Calculated properties

| formula | symmetry | method | theoretical energy band gap [eV] |
|---|---|---|---|
| Pb2TiZr3O4 | Amm2, orthorhombic | HSE06 | 0.00 |